Computed values

Formula & Symmetry & Case & Theory & Remark & Result \\
\hline
Fe$_{2}$PtNi & Pmmm & - & PBEsol & - & lattice parameter along the a axis 2.615 Å; b-axis length 3.612 Å; lattice constant c 5.151 Å; crystal density 12.47 g cm⁻³; mean nearest-neighbour (NN) spacing 2.482 Å; closest atom–atom distance 2.409 Å \\
ordered Ge$_{1.5}$Si$_{1.5}$N$_{4}$ & R$\bar{3}$m & neutral Ge-on-Si antisite defect ($\mathrm{Ge_{Si}}$) (6-fold site), relative to the pure elements, supercell of 28 atoms & PBE & - & ΔE$_{f}$ 2.33 eV \\
B20 MnSi & P213 & (001) surface, 11.2 Å film & LDA & - & density of electronic states g(E) within roughly 0.2 eV on either side of the Fermi level 0.800 states/eV per atom; spin polarization around the Fermi energy -19.93 %; largest local spin magnetic moment μ$_{spin}$ 2.507 μB \\
MoReS4 & Pm & - & MACE-MPA-0 (machine-learned potential) & doubtful: it includes the strain energy of another functional's geometry & formation energy per atom -0.60 eV per atom \\